{"compound": "Pt2CuIn", "space_group": "Pmmm", "method": "WC", "density of states within about 0.2 eV of the Fermi energy [states/eV per atom]": 0.264, "Fermi-surface average of v_F [10⁵ m/s]": 8.725}
{"compound": "F", "space_group": "P21/c", "method": "r2SCAN+D3(BJ)", "remark": "doubtful: it relaxed to a cell whose proportions differ from the given one's by over 8%", "volume [A^3/atom]": 13}
{"compound": "AlNi4Sc", "space_group": "Cmmm", "method": "MACE-MPA-0 (machine-learned potential)", "volume [A^3/atom]": 13}
{"compound": "ZnHg3SeTe3", "space_group": "Pmm2", "system": "under biaxial strain of +2.4% in the (001) plane", "method": "Stillinger-Weber (force field)", "lowest ω_opt(Γ) (< 0 if imaginary) [cm-1]": 39.96}
{"compound": "ZnPtIrZr", "space_group": "I-4m2", "method": "vdW-DF-cx", "E_f [eV atom⁻¹]": -0.9}
{"compound": "YAgCuIn", "space_group": "F-43m", "method": "LDA", "density of states within about 0.2 eV of the Fermi energy [states/eV per atom]": 0.339, "Fermi-surface average of v_F [10⁵ m/s]": 7.161}
{"compound": "Nb2Ta2AsSb3", "space_group": "Pmm2", "method": "PET-OMat-S (machine-learned potential)", "bulk modulus K [GPa]": 139}
{"compound": "In2AgSbS2", "space_group": "I-4m2", "method": "HSE06", "computed energy band gap [eV]": 0.3}
{"compound": "InScY2N4", "space_group": "P4/mmm", "system": "under biaxial strain of -1.5% in the (001) plane", "method": "PBEsol", "elastic strain energy [meV/atom]": 7.346, "mean in-plane normal stress in the tension-positive convention [GPa]": -6.171}
{"compound": "AuAs3O8", "space_group": "C2/m", "method": "r2SCAN+rVV10", "volume [A^3/atom]": 14}
{"compound": "Au2Pd", "space_group": "C2/m", "method": "HSE06", "computed energy band gap [eV]": 0.0}
{"compound": "Cs2CdS2", "space_group": "Ibam", "system": "-0.8% biaxial strain in the (010) plane", "method": "MACE-MPA-0 (machine-learned potential)", "elastic strain energy [meV/atom]": 0.590, "mean in-plane normal stress in the tension-positive convention [GPa]": -0.329}
{"compound": "PtAuScMg", "space_group": "P4mm", "method": "PBEsol", "bulk modulus K [GPa]": 113}
{"compound": "RuRb2O2Cl4", "space_group": "I4/mmm", "method": "PBEsol", "remark": "doubtful", "harmonic average of the effective mass of holes over crystal directions [m_e]": 2.813}
{"compound": "CuPt7", "space_group": "Fm-3m", "method": "HSE06", "E_f [eV atom⁻¹]": -0.1}
{"compound": "AuZn2Ga", "space_group": "P4/mmm", "method": "r2SCAN+SOC", "remark": "doubtful", "Fermi-surface average of v_F [10⁵ m/s]": 9.809}